SiO2(101) (α-cristobalite, 4.9 single silanols/nm²), band of the O-H stretch of weakly hydrogen-bonded OH bonded to Si (the higher in wavenumber of 2 such; 2 modes per cell) at the reacting site before the step O-H* + Ru(EtCp)(dmpd) → O-Ru(EtCp)* + Hdmpd (dmpd = 2,4-dimethylpentadienyl), cell covering 1.6 square nanometres by PBEsol (remark: such values missed their lab check in r2SCAN+rVV10) -> harmonic wavenumber (intensity-weighted mean) 3588 cm-1
hydroxylated monoclinic HfO2(-111), with 2.3 terminal OH and 2.3 bridging OH per nm², band of the umbrella of CH3 bonded to C (mixed with the bend of CH bonded to two C and Ru; C-C stretch of CH bonded to two C and Ru; one mode per cell) at the reacting site after the step O-H* + Ru(EtCp)(dmpd) → O-Ru(EtCp)* + Hdmpd (dmpd = 2,4-dimethylpentadienyl), 1.3 nm² cell by rev-vdW-DF2 (remark: such values missed their lab check in r2SCAN+rVV10; the product may have lower forms) -> harmonic wavenumber 1353 cm-1
hydroxylated α-Al2O3(0001), with 15.3 bridging OH per nm², loss peak (mostly the antisymmetric deformation of CH3 bonded to N) in the infrared difference spectrum (after less before, reacting groups only, field normal to the surface, 20 cm-1 line width) of the step O-H* + O-SiMe2(NMe2)* → (O)2SiMe2* + HNMe2 (earlier: SiMe2(NMe2)2 binds at O-H and loses NMe2 as HNMe2), 1.4 nm² cell by r²SCAN+rVV10 (remark: such values missed their lab check in r2SCAN+rVV10; the product may have lower forms) -> harmonic wavenumber 1504 cm-1
amorphous InGaZnO4 slab bearing 6.9 OH per square nanometer of surface, band of the rock of CH3 bonded to C (mixed with the O-C stretch of CH2 bonded to C and O; C-C stretch of CH3 bonded to C; the 2nd highest in wavenumber of 3 such; 3 modes per cell) at the reacting site after the step O-H* + Si(OEt)4 → O-Si(OEt)3* + EtOH, cell covering 1.2 square nanometres by rev-vdW-DF2 (remark: such values missed their lab check in r2SCAN+rVV10; one small patch, and a learned potential made the glass; the product may have lower forms) -> harmonic wavenumber (intensity-weighted mean) 1086 cm-1
otherwise H-covered Si(001)-2×1, with its top layer of Ge, loss peak (mostly the symmetric Si-H stretch of SiH2 bonded to two Ge) in the infrared difference spectrum (after less before, reacting groups only, field normal to the surface, 20 cm-1 line width) of the step SiH2* → Si* + H2(g) (bridging the two atoms of one dimer (Ge and Ge)), cell covering 2.4 square nanometres by r²SCAN+rVV10 (remark: the product may have lower forms) -> harmonic wavenumber 2197 cm-1
α-SnO (space group P4/nmm), interstitial H next to interstitial H, charge 0, C4v symmetry, local vibrational mode: the highest of 3, mainly a stretch of H-H by PBEsol at r²SCAN's lattice -> harmonic wavenumber 3808 cm-1
Ge(111), with one H on each top Ge atom, band of the antisymmetric C-H stretch of CH3 bonded to N (the higher in wavenumber of 2 such; 3 modes per cell) at the reacting site after the step Ge-H* + Hf(NMe2)4 → Ge-Hf(NMe2)3* + HNMe2, 1.2 nm² cell by rev-vdW-DF2 (remark: the product may have lower forms) -> harmonic wavenumber (intensity-weighted mean) 3016 cm-1
hexagonal lanthanum oxide, complex of interstitial hydrogen and a silicon-for-lanthanum substitution, charge +2, C1 but nearly Cs symmetry, local vibrational mode: the 3rd highest of 7 by RPBE at r²SCAN's lattice (remark: its lab check passed, but had no case like this; may depend on the cell's size and k-points) -> harmonic wavenumber 845 cm-1
3C-silicon carbide, complex of carbon on the silicon site and carbon on the silicon site, 3C polytype, charge +1, Cs symmetry, local vibrational mode: the highest of 5 by HSE06 at r²SCAN's lattice (remark: may lie within the host's longitudinal optical band) -> harmonic wavenumber 1029 cm-1
pristine Co(0001), band of the C-C stretch of CH bonded to two C (mixed with the bend of CH bonded to two C and Co; the highest in wavenumber of 4 such; 2 modes per cell) at the reacting site after the step aniline → NHPh* + H* (aniline dissociates at a bond to H), cell covering 0.8 square nanometres by rev-vdW-DF2 (remark: such values missed their lab check in r2SCAN+rVV10; the product may have lower forms) -> harmonic wavenumber (intensity-weighted mean) 1418 cm-1
β-Si3N4(10-10) (NH2: 4.5 nm⁻², NH: 4.5 nm⁻²), band of the symmetric N-H stretch of hydrogen-bonded NH2 bonded to Si (one mode per cell) at the reacting site after the step N-H* + SiMe3(NMe2) → N-SiMe3* + HNMe2, cell covering 1.3 square nanometres by PBEsol (remark: such values missed their lab check in r2SCAN+rVV10; the product may have lower forms) -> harmonic wavenumber 3275 cm-1
bare Ir(111), band of the symmetric Si-F stretch of F bonded to Si (one mode per cell) at the reacting site before the step F* + SiF3* → SiF4 (earlier: SiF4 dissociates at its bond to F), 1.0 nm² cell by PBEsol (remark: such values missed their lab check in r2SCAN+rVV10) -> harmonic wavenumber 785 cm-1
zinc-blende indium phosphide (space group F-43m, cubic), complex of a tin-for-indium substitution and a beryllium-for-indium substitution, charge 0, Cs symmetry, local vibrational mode: the 3rd highest of 6 by HSE06 at r²SCAN's lattice -> harmonic wavenumber (64-site cell, one k-point) 409 cm-1
bixbyite In2O3 (space group Ia-3), Si on In's site next to a vacancy of In, charge -2, C1 symmetry, local vibrational mode: the 3rd highest of 4 by r²SCAN (remark: its lab check passed, but had no case like this) -> harmonic wavenumber 816 cm-1, harmonic wavenumber (³⁰Si in place of ²⁸Si at the defect's Si) 806 cm-1
magnesium oxide (space group Fm-3m, cubic), complex of a scandium-for-magnesium substitution and a nitrogen-for-oxygen substitution, charge 0, C4v symmetry, local vibrational mode: the only one, mainly a stretch of Sc-N by r²SCAN (remark: its lab check passed, but had no case like this) -> harmonic wavenumber 753 cm-1, harmonic wavenumber (¹⁵N in place of ¹⁴N at the defect's N) 737 cm-1
2H-WSe2 (space group P63/mmc), P on Se's site, 2H polytype, at the measured lattice, charge -1, C3v symmetry, local vibrational mode: the highest of 2 by HSE06 -> harmonic wavenumber 393 cm-1
TiN(111), with a full layer of O in the places of the next N, band of the skeletal bend at Ti bonded to three N and three O (mixed with the motion of the slab's own bonds; 5 modes per cell), cell covering 0.9 square nanometres by rev-vdW-DF2 (remark: such values missed their lab check in r2SCAN+rVV10; an idealized termination; less sure, as it couples to atoms that were held) -> harmonic wavenumber (intensity-weighted mean) 319 cm-1
pristine Cu(110), band of the rock of CH3 bonded to N (mixed with the antisymmetric N-C stretch of CH3 bonded to N; the 4th highest in wavenumber of 4 such; one mode per cell) at the reacting site after the step SiMe3(NMe2) → SiMe3* + NMe2*, cell covering 1.1 square nanometres by PBEsol (remark: such values missed their lab check in r2SCAN+rVV10; the product may have lower forms) -> harmonic wavenumber 1012 cm-1
C (space group Fd-3m), Sn on C's site next to interstitial C, charge -1, Cs symmetry, local vibrational mode: the highest of 5 found about its light atoms, mainly a stretch of C-C by r²SCAN (remark: the defect has a further local mode, which wasn't calculated) -> harmonic wavenumber 1861 cm-1, harmonic wavenumber (¹³C in place of ¹²C at the defect's C) 1823 cm-1, harmonic wavenumber (¹³C in place of ¹²C at a C 1.32 Å from the defect's C) 1833 cm-1
wurtzite aluminum nitride (space group P63mc, hexagonal), complex of interstitial nitrogen and a boron-for-aluminum substitution, charge +2, Cs symmetry, local vibrational mode: the highest of 5, shared by the defect's N and B by r²SCAN -> harmonic wavenumber 1342 cm-1, harmonic wavenumber (¹⁰B in place of ¹¹B at the defect's B) 1367 cm-1, harmonic wavenumber (¹⁵N in place of ¹⁴N at the defect's N) 1317 cm-1
α-gallium nitride, complex of a lithium-for-gallium substitution and a boron-for-gallium substitution, charge -1, C1 symmetry, local vibrational mode: the highest of 9 by r²SCAN (remark: may lie within the host's longitudinal optical band) -> harmonic wavenumber 783 cm-1, harmonic wavenumber (¹⁰B in place of ¹¹B at the defect's B) 802 cm-1
rhombohedral lanthanum aluminate, complex of the aluminum vacancy and a nitrogen-for-oxygen substitution, charge +1, C1 symmetry, local vibrational mode: the highest of 2, mainly a stretch of O-N by HSE06 at r²SCAN's lattice (remark: its lab check passed, but had no case like this) -> harmonic wavenumber 1181 cm-1
Si0.5Ge0.5(100), with OH on each dimer's Si and H on its Ge, on alternate sides of the row, gain peak (mostly the O-H stretch of hydrogen-bonded OH bonded to Si; the lower in wavenumber of 2 such) in the infrared difference spectrum (after less before, reacting groups only, field normal to the surface, 20 cm-1 line width) of the step O-H* + MoO2Cl2 → O-MoO2Cl* + HCl, 1.2 nm² cell by r²SCAN+rVV10 (remark: one random arrangement of the alloy; the product may have lower forms) -> harmonic wavenumber 3671 cm-1